r²SCAN+rVV10 gives the (010) surface of Ba3Bi5 (Fdd2) a γ_surf of 0.5 J/m².

r2SCAN meta-GGA predicts that a (0 0 1)-oriented La4Rh3Au surface (Pmm2) has a γ_surf of 0.8 J/m².

r2SCAN meta-GGA gives the (10-10) surface of Zr3N (P6322) a γ_surf of 2.0 J/m².

r²SCAN+rVV10 gives a (1 0 3)-oriented CuCd2GaTe4 surface (I-4) a γ_surf of 0.5 J/m².

r²SCAN+rVV10 predicts that the (105) surface of KBaCu2Te4 (I4mm) (remark: perhaps lowered by a distortion) has a γ_surf of 0.4 J/m².

r²SCAN+rVV10 predicts that a (0 1 0)-oriented Sc5SiTe5 surface (C2/m) has a γ_surf of 0.5 J/m².

r2SCAN meta-GGA predicts that a (1 0 0)-oriented surface of YSGG (YSGG) has a γ_surf of 1.6 J/m².

r²SCAN+rVV10 gives a (0 1 0)-oriented TaRu2 surface (Pnma) a γ_surf of 3.3 J/m².

r2SCAN meta-GGA gives a (2 1 0)-oriented TiNb4Mo3 surface (P4/mmm) a γ_surf of 2.7 J/m².

r2SCAN meta-GGA predicts that the (01-15) surface of InGaAsP (R3m) (remark: may be polar) has a γ_surf of 0.9 J/m².

r2SCAN meta-GGA gives a (10-11)-oriented La3MnFeS7 surface (P63) (remark: may be polar) a γ_surf of 0.8 J/m².

r²SCAN+D4 gives a (0001)-oriented As8Te3 surface (R-3m) a γ_surf of 0.2 J/m².

r2SCAN meta-GGA gives a (01-15)-oriented ZnMoO2 surface (R-3m) (remark: perhaps lowered by a distortion) a γ_surf of 0.4 J/m².

r²SCAN+rVV10 predicts that the (001) surface of YSb3Te6 (P21/m) has a γ_surf of 0.3 J/m².

r2SCAN meta-GGA gives a (1 0 1)-oriented AgCuHgGeS4 surface (I-4) a γ_surf of 0.4 J/m².

r2SCAN meta-GGA gives a (1 1 8)-oriented ScCoNiSi3 surface (I4/mmm) (spin polarization neglected) a γ_surf of 2.0 J/m².

r²SCAN+rVV10 gives the (213) surface of RbPb2Sn2 (I4/mmm) (remark: perhaps lowered by a distortion) a γ_surf of 0.4 J/m².

r2SCAN meta-GGA gives a (4 0 -1)-oriented WOI2Br surface (C2/m) a γ_surf of 0.0 J/m².

r2SCAN meta-GGA predicts that a (1 1 -1)-oriented Ag2HgSnTe2S2 surface (C2) has a γ_surf of 0.2 J/m².

r²SCAN+rVV10 predicts that the (111) surface of Mg2Si (Fm-3m) has a γ_surf of 0.8 J/m².

r2SCAN meta-GGA gives the (51-2) surface of CuCdGaS3 (Cm) a γ_surf of 0.5 J/m².

r2SCAN meta-GGA predicts that a (11-22)-oriented ordered Mn5Ge1.5Si1.5 surface (P-62m) has a γ_surf of 1.5 J/m².

DFT (PBEsol) gives a (1 1 2)-oriented ScCoGe surface (Pnma) (spin polarization neglected) a γ_surf of 1.9 J/m².

r2SCAN meta-GGA predicts that a (1 0 3)-oriented YWC2 surface (Pnma) has a γ_surf of 2.0 J/m².